Computed values

According to LDA, orthorhombic Pca2₁ Hf0.5Zr0.5O2 ((011) film, +3% biaxial strain, Hf16Zr16O64 SQS cell, homogeneous polarization switching with polar and spacer layers interchanged) (remark: not checked against measurements; the band's highest image may be no saddle) has a switching barrier E_b of 51.1 meV per formula unit. According to HSE06 on r2SCAN+rVV10 geometries, Hf0.5Zr0.5O2, polar orthorhombic Pca21 structure, O sublattice 3.12% vacant with no charge compensation ((111) epitaxial film, biaxial strain of +2%, alloy modelled by one Hf16Zr16O62 SQS, spatially uniform switching by oxygen transit through the metal planes, via Pbcm) (remark: not checked against measurements) has a switching barrier E_b of 183.1 meV per formula unit.